Calculated properties

We ran PBEsol on the (10-10) surface of PdZn5 [P-62m] (8.2 Å film) and found that its surface energy is 1.11 J m-2.
When the (11-20) surface of Na2Nb2Se3S [P3m1] (8.7 Å film) is calculated with r2SCAN, the surface energy is 0.94 J m-2.
When the Ti2Ni3Cu3 (10-10) surface [R32, #155] (7.8 Å film) is calculated with MACE-MPA-0 (machine-learned potential), the surface energy is 1.78 J m-2.
When the Ti5AlSn2 (100) surface [I4/mcm, #140] (10.5 Å film) is calculated with HSE06 (remark: doubtful: it includes the strain energy of another functional's geometry), the surface energy is 1.88 J m-2.
When the Ba2N (11-20) surface [R-3m, #166] (9.9 Å film) is calculated with r2SCAN (remark: doubtful: it includes the strain energy of another functional's geometry), the surface energy is 0.33 J m-2.
When the Hf4VN4 (100) surface [I4/m, #87] (10.3 Å film) is calculated with PET-OMat-S (machine-learned potential), the surface energy is 1.64 J m-2.
When the Sr2AgZn (010) surface [Amm2, #38] (6.8 Å film) is calculated with optB88-vdW (remark: doubtful: it includes the strain energy of another functional's geometry), the surface energy is 0.87 J m-2.
We ran PET-MAD-S 1.6 (machine-learned potential) on the CaPtH4 (100) surface [Immm, #71] (9.6 Å film) and found that its surface energy is 0.61 J m-2.
We ran r2SCAN on the Sr2Ga3 (100) surface [Fdd2, #43] (15.6 Å film) and found that its surface energy is 0.70 J m-2.
When the (010) surface of SrZnO2 [Pna21] (10.8 Å film) is calculated with vdW-DF-cx (remark: doubtful: it includes the strain energy of another functional's geometry), the surface energy is 0.95 J m-2.
When the CoWP2 (11-20) surface [P63/mmc, #194] (8.2 Å film) is calculated with optB86b-vdW (remark: doubtful: it includes the strain energy of another functional's geometry), the surface energy is 2.62 J m-2.
When the TiSiO4 (001) surface [P-421m, #113] (5.7 Å film) is calculated with r2SCAN, the surface energy is 0.68 J m-2.
We ran r2SCAN on the MoPd3 (11-20) surface [R-3m, #166] (4.1 Å film) and found that its surface energy is 1.96 J m-2.
We ran HISS on the FeCo4Ge (100) surface [C2/m, #12] (14.9 Å film) (remark: doubtful: it includes the strain energy of another functional's geometry) and found that its surface energy is 1.00 J m-2.
We ran SevenNet-0 (machine-learned potential) on the (001) surface of FeCo4Ni7 [P-1] (6.0 Å film) and found that its surface energy is 1.76 J m-2.
We ran r2SCAN+SOC on the (100) surface of Mg4ScSe5 [I4/mmm] (7.7 Å film) (remark: doubtful: it includes the strain energy of another functional's geometry) and found that its surface energy is 0.80 J m-2.